crystal	theory	remark	C–H distance in the transition state, breaking bond [angstrom]	ν‡ (magnitude of the imaginary frequency, fixed slab) [1/cm]	Bader charge on the adsorbate in the transition state (net) [e]	ZPE(TS) − ZPE(reactant state) [eV]
the reaction Ru(CH2CHCH2)2* → Ru(CH2CHCH2)(CH2CHCH)* + H* on Ru(0001)	rev-vdW-DF2	the barrier may be far too high, as the path may not begin at the reactant's lowest pose	1.41	692	-0.34	-0.06